DFT results

Crystal	Space group	System	Method	Remark	Result
perovskite SrZrO3 with 1 Ce for Zr in 8 formula units	-	stress-free, space group P-1, pseudocubic axes a ≤ b ≤ c, single domain at 0 K and fixed strain	LDA	the same calculation in r2SCAN+rVV10 missed its lab check	lowest principal value of the static dielectric constant κ 30.6; second-largest principal static dielectric constant 31.9; maximum static dielectric eigenvalue ε_max 39.8
CH3NCCH2 on η2-CuAl(001), Al/Cu termination, axes chosen so that b < c < a	-	-	rev-vdW-DF2	this method missed its lab check on binding energies	harmonic Gibbs free energy of adsorption at 10 Pa and 200 °C -1.30 eV; harmonic Gibbs free energy of adsorption at 10 Pa and 300 °C -1.00 eV; harmonic Gibbs free energy of adsorption at 10 Pa and 400 °C -0.70 eV
decomposition of AlH3(N(CH3)3)* into AlH2(N(CH3)3)* and H* on Mo(110) with a preadsorbed F layer of 10.7 nm⁻²	-	A = 1.12 nm²	harmonic transition-state theory on optB88-vdW//rev-vdW-DF2	the same calculation in rev-vdW-DF2 missed its lab check on clean surfaces' barriers; the layer has a lower arrangement that the search missed; the layer rearranges into a higher form than its reference, and a lower one may exist; may be too fast, as any rise to the separated fragments isn't counted	log10 of the reactive uptake coefficient at 300 °C, excluding site blocking by the layer 0.0
(110) face of alpha-PdCl2	-	reaction PdI* + Cl* → Pd vacancy + PdClI(g) at a top Pd atom (originally bonded to 4 Cl), cell area 1.55 nm²	HSE06-D3(BJ)//r2SCAN+rVV10	not checked against measurements; another spin state is close in energy	desorption energy of the etching product 5.78 eV
aqueous conversion of [Ge(C2H3NO2)(OH)3]⁻ (trigonal bipyramidal, singlet, ligand bound by 1 O on N and 1 carbonyl O) to [Ge(C2H4NO2)(OH)4]⁻ (trigonal bipyramidal, singlet, ligand bound by 1 O on N, protonated at amide N)	-	balanced by liquid water; ligand, in any protonation state: acetohydroxamate	r2SCAN-D4/SMD//B3LYP-D4 with no outer waters	not checked against measurements	ΔG°(25 °C) 13.1 kJ/mol
amorphous Ga-Zn-O with Ga:Zn = 5:1	-	Ga atom (bonded to 4 O; 3.86 Å from the defect) at interstitial H (charge +1; as a hydroxyl; nearest metals Ga at 2.3 Å, Ga at 2.4 Å, Ga at 2.5 Å, Ga at 2.6 Å and Ga at 3.4 Å)	HSE06 on r2SCAN geometries	such values missed their lab check; a learned potential made the glass; includes a lasting rearrangement of the glass	⁷¹Ga quadrupolar coupling constant C_Q 22.3 MHz
wurtzite gallium nitride	P63mc, hexagonal	complex formed by oxygen on the nitrogen site and hydrogen at an interstitial site, spin-polarized, total moment 0 μB at charge state +2 and 1 μB at charge state +1, not the lowest-energy structure but a metastable one at charge state +2	r2SCAN	one charge is never the lowest (negative U); the pair isn't bound at some charges; from an extrapolated curve; such barriers missed their lab check, and real ones can be far lower	electron capture barrier Eb (classical, CCD, initial charge state q = +2) 0.18 eV; Marcus barrier for electron capture in charge state +2 0.19 eV; activation barrier for capture of a hole at charge +1, Marcus model 0.41 eV
Al vacancy close to the SiO2/Al0.25Ga0.75N interface for the two polar orientations of Al0.25Ga0.75N	-	3.1 Å into the Al0.25Ga0.75N from interface 1, the metal face, (0001), of Al0.25Ga0.75N against SiO2, at a site bonded to 4 N, Fermi level at the VBM of Al0.25Ga0.75N, against fcc Al	HISS	one site in one model; a broken-symmetry spin state; a hybrid's energy for a metal is a doubtful reference; not checked against measurements	defect formation energy in charge state +1 7.86 eV
single oxygen vacancy flanked by 2 N that substitute for 2 O, near the interface of amorphous Al2O3 on amorphous In3GaZn2O8	-	0.4 angstroms inside the In3GaZn2O8 (amorphous) from interface 1	HSE06	one site in one model; involves a charge at which two N have bonded as N2 or its anion; this method missed its lab check	A_iso(14N) of the atom with the highest spin population, q = +5 18.4 MHz
α-quartz SiO2	P3221	C on O's site next to interstitial Cu, charge +2, spin 1/2, about C1 symmetry, nucleus: O with 2 Si at 1.69 to 1.70 Å and 1 Cu at 1.89 Å, 3.24 Å from the atom with the most spin	r2SCAN on HSE06 geometries	may be spin-contaminated; in a test radical the isotropic part was over 25% off the all-electron value	isotropic ¹⁷O HFCC 7.10 MHz; anisotropic ¹⁷O hyperfine coupling constant b (A∥ = a + 2b) 2.44 MHz
[MoO2(C6H4O2)(C6H5O2)(H2O)]⁻(aq)	-	distorted octahedral, singlet, ligand bound by 3 phenolic O, protonated at phenolic O; ligand, in any protonation state: catecholate	ωB97M-V/SMD//B3LYP-D4 with no outer waters	-	orbital energy of the HOMO -7.847 eV; lowest unoccupied molecular orbital (LUMO) energy (state may be diffuse) 0.191 eV; continuum solvation energy -235.2 kJ/mol; molecular dipole moment referenced to the center of mass 9.07 D
diamond-cubic germanium	-	complex formed by a substitutional sulfur impurity and hydrogen at an interstitial site, at the measured lattice, charge +1, C3v symmetry, local vibrational mode: the highest of 3, mainly a stretch of Ge-H	r2SCAN	the cell may be too small	fraction of the mode's kinetic energy localized on the defect's H atom 0.99; angle between ⟨111⟩ and the displacement of the defect H atom 0 deg
interstitial oxygen near the Si(001)/SiO2 interface (model 3)	-	distance to interface 1 = 2.4 Å, in a-SiO2, CN(Si) = 2 at q = 0, CN(Si) = 2 at q = -2	HISS	one site in one model; one charge is only metastable; the defect moves or rebonds away from this site; its depth differs with its charge; the same calculation in HSE06 missed its lab check	-1/-2 CTL with respect to the VBM of Si 1.44 eV
amorphous indium gallium zinc oxide with an atomic ratio of In:Ga:Zn = 2:1:2	-	Zn atom (bonded to 4 O; 2.36 Å from the defect) at two interstitial H from a split H2 (charge 0; as one H on metal and a hydroxyl; the metals nearest to either H are In at 1.9 Å, Zn at 2.4 Å, Zn at 2.4 Å, Zn at 2.5 Å and Zn at 2.5 Å)	r2SCAN	such values missed their lab check; a learned potential made the glass	⁶⁷Zn quadrupole coupling C_Q (eQV_zz/h) -12.7 MHz; quadrupolar asymmetry 0.32
gas-phase dissociation Hf(iPr)(NMe2)3⁻ → Hf(NMe2)3⁻ + iPr	-	-	ωB97M-V//ωB97X-D3(BJ)	not checked against measurements; the ion is at best metastable	energy of dissociation at 0 K 2.32 eV
Al7BN8	Cm, monoclinic	manganese on the aluminum site, ordered-alloy cell, site 4b, N coordination number 4, mean interatomic distance to these N atoms 1.90 Å	r2SCAN	-	nearest-neighbour distance dNN of Mn (neighbour: N), charge +3 1.70 Å; manganese displacement from the lattice site in the +3 charge state 0.12 Å; nearest-neighbour distance dNN of Mn (neighbour: N), charge +2 1.73 Å; manganese displacement from the lattice site in the +2 charge state 0.14 Å; nearest-neighbour distance dNN of Mn (neighbour: N), charge +1 1.79 Å; manganese displacement from the lattice site in the +1 charge state 0.12 Å
amorphous In-Ga-O with In:Ga = 2:1	-	O atom (bonded to 4 In; 3.12 Å from the defect) at an O vacancy holding one H (charge +1; as H on metal; the missing O was bonded to 2 In and 1 Ga; nearest metals In at 1.9 Å, Ga at 2.0 Å, In at 2.5 Å, In at 3.4 Å and In at 3.4 Å)	r2SCAN	not checked against measurements; a learned potential made the glass; without the cell's charged background, about 0.2 eV higher per unit of positive charge; with the core hole its sign may differ	initial-state O 1s binding energy relative to the average for oxygen in the defect-free film 0.53 eV; change in the atom's initial-state O 1s binding energy on introducing the defect 0.06 eV
sapphire (alumina)	-	complex formed by chlorine on the oxygen site and a native oxygen interstitial, charge 0, spin 1/2, about C1 symmetry, nucleus: O with 4 Al at 1.78 to 2.03 Å, 2.2 Å from the atom with the most spin	r2SCAN on HSE06 geometries	this charge is never the stable one	¹⁷O quadrupolar coupling constant CQ 1.86 MHz; integrated spin magnetization in the atom's Voronoi volume 0.036 electrons
NbBr5* dissociation to NbBr4* + Br* on the (10-12) face of Si-terminated NbSi2 carrying 3.3 N(CH3)2 per nm²	-	A = 1.53 nm²	RPBE//rev-vdW-DF2	the saddle has no imaginary mode on a rigid slab; the search may have missed a lower arrangement of the layer	ETS − E(gas-phase reactant) 0.63 eV; ΔEa,app (covered − clean), with gas-phase reference states 1.59 eV
amorphous In-Ga-O with In:Ga = 1:1	-	O atom (bonded to 1 In and 2 Ga; 2.91 Å from the defect) at an O vacancy holding two H (charge +2; as one H on metal and a hydroxyl; the missing O was bonded to 3 Ga; nearest metals Ga at 1.9 Å, Ga at 2.0 Å, Ga at 2.4 Å, In at 3.3 Å and Ga at 3.3 Å)	r2SCAN	not checked against measurements; a learned potential made the glass; without the cell's charged background, about 0.2 eV higher per unit of positive charge; with the core hole its sign may differ	initial-state O 1s binding energy relative to the average for oxygen in the defect-free film 0.42 eV; change in the atom's initial-state O 1s binding energy on introducing the defect 0.32 eV
dissociation of adsorbed Co(CO)3(NO) into adsorbed Co(CO)2(NO) and CO on the Al/Co-terminated CoAl(110) surface bearing 3.3 C2H5 per nm²	-	A = 0.91 nm²	r2SCAN+rVV10//rev-vdW-DF2	the same calculation in rev-vdW-DF2 missed its lab check on clean surfaces' barriers; the energy of spin polarization is rev-vdW-DF2's; the saddle has no imaginary mode on a rigid slab; the slab's lower magnetic state isn't used; further bonds break past the saddle	reaction barrier measured from the adsorbed reactant 0.27 eV
argutite (germanium dioxide)	-	complex formed by fluorine on the oxygen site and an oxygen monovacancy, charge 0, spin 1/2, about C2v symmetry, nucleus: F with 1 Ge at 1.82 Å, part of the defect, 2.18 Å from the atom with the most spin	PBEsol on HSE06 geometries	in a test radical the isotropic part was over 25% off the all-electron value	isotropic ¹⁹F hyperfine coupling constant -20.3 MHz; axial component b of the fluorine-19 hyperfine interaction (A∥ = a_iso + 2b) 60.3 MHz
an N vacancy near the interface of Si4O5N2 on Si(001)	-	3.0 Å into the amorphous Si4O5N2 from interface 2, at a site bonded to 3 Si	HSE06	one site in one model; the defect moves or rebonds away from this site; its rebonding leaves an atom further out short of a bond; this method missed its lab check	Et − Ev (0/-1), a-Si4O5N2 2.91 eV; trap depth below the conduction band of amorphous Si4O5N2, 0/-1 transition 3.09 eV
zinc-blende ZnS	F-43m	interstitial Al, in the lowest form on its migration path	HSE06	a rival form or path lies close; not checked against measurements	V_rel (q = +1, EF = VBM) 19.9 Å^3; V_rel (q = +1, EF = CBM) 30.0 Å^3
free-standing (101) slab of polar orthorhombic (Pca21) HfO2 with 8 cation layers	-	polar direction c, strained -1.5% along both in-plane directions, no surface passivation	one-shot HSE06 on r2SCAN+rVV10 orbitals and geometries	this method missed its lab check; it may have no barrier to the lower form; only metastable; the k-mesh can miss a band edge	IE from the bulk valence band edge (P⁺ face) 6.14 eV; depth of the bulk valence band maximum below the vacuum level of the negative polar face 9.01 eV
rhodium silicide	Pnma, orthorhombic	one P atom captured by the Si monovacancy	r2SCAN+rVV10 on rescaled r2SCAN geometries	not checked against measurements; the lowest interstitial has a host atom off its site, which may take a high barrier to reach; in the undisturbed crystal it would dissolve less, bind to vacancies more strongly and perhaps move faster	common logarithm of the vacancy content per matrix atom that puts half of the P in P–vacancy complexes at 100 °C -74.8; common logarithm of the vacancy content per matrix atom that puts half of the P in P–vacancy complexes at 400 °C -41.4; common logarithm of the vacancy content per matrix atom that puts half of the P in P–vacancy complexes at 800 °C -25.9
the aqueous cleavage of the Si-O bond of SiF2-O in the ring SiF2O(SiH2O) (a cluster model of strained SiO2) by HF with H3O⁺	-	3 further explicit waters, etchant at 1 mol/L, its parts already together, associative path	ωB97M-V/C-PCM//B3LYP-D4	this method missed its lab check; the change with temperature is unreliable; rough, as its top isn't a saddle	log₁₀(k_TST/s⁻¹) per bond (80 °C, [preassociated etchant] = 1 M) 5.8
otherwise clean Si0.25Ge0.75(001)-2×1	-	band of the Si-H stretch of SiH bonded to two Ge and Si (2 modes per cell) at the reacting site before the step H* + H* → H2(g) (at the two atoms of one dimer (Si-H and Si-H)), 2.5 nm² cell	r2SCAN+rVV10	not checked against measurements	IR intensity per cell with the field normal to the surface 31 km/mol
Ru(0001), with a quarter layer of O in hcp hollows (2×2)	-	band of the Ru-O stretch of O bonded to Hf and three Ru (3 modes per cell) at the reacting site after the step Hf(NMe2)4 → Hf(NMe2)3* + NMe2*, 1.0 nm² cell	r2SCAN+rVV10	such values missed their lab check in r2SCAN+rVV10; the product may have lower forms	intensity-weighted average harmonic wavenumber 497 1/cm; harmonic vibrational frequency upon H-to-D isotopic substitution 498 1/cm
amorphous In-Ga-Zn oxide (In:Ga:Zn = 4:1:1)	-	O atom (bonded to 3 In and 1 Zn; 2.65 Å from the defect) at an O vacancy holding two H (charge 0; as two H on metals; the missing O was bonded to 3 In; nearest metals In at 2.1 Å, In at 2.2 Å, In at 2.2 Å, In at 3.0 Å and In at 3.4 Å)	r2SCAN	such values missed their lab check; a learned potential made the glass	nuclear quadrupole coupling constant C_Q of ¹⁷O -1.40 MHz; quadrupolar asymmetry 0.60
CoSi2(111) without adsorbates, its outer trilayer consisting of one Co plane between two Si planes	-	Cl atom (bonded to W; Cl-W 2.36 Å) of intact adsorbed WCl5, adsorption density 0.91 nm⁻²	RPBE ΔSCF on r2SCAN+rVV10 geometries	not checked against measurements; may be in another magnetic state; at best metastable, as a reacted form is lower; a charge-transfer final state, so the main line may lie higher	Cl 2p3/2 BE shift (after adding the work function of the surface without adsorbates, reference: Cl attached to H in HCl vapor) -5.00 eV
amorphous indium gallium zinc oxide with an atomic ratio of In:Ga:Zn = 1:3:6	-	O atom (neighbours Zn at 1.83 Å (which has 2 O), Zn at 1.91 Å (4 O), Zn at 1.96 Å (4 O); 3.29 Å from the defect) at an O vacancy holding one H (charge 0; as H on metal; the missing O was bonded to 2 Ga and 2 Zn; nearest metals Zn at 2.0 Å, Zn at 2.1 Å, Ga at 2.1 Å, Ga at 2.3 Å and Zn at 3.1 Å)	LAK on r2SCAN geometries	not checked against measurements; a learned potential made the glass; this form is never the stable one in HSE06	¹⁷O isotropic hyperfine coupling constant -29.5 MHz; ¹⁷O HFC tensor principal value of least magnitude -17.7 MHz; principal ¹⁷O HFCC (middle in magnitude) -18.5 MHz; principal ¹⁷O hyperfine coupling constant of largest magnitude -52.4 MHz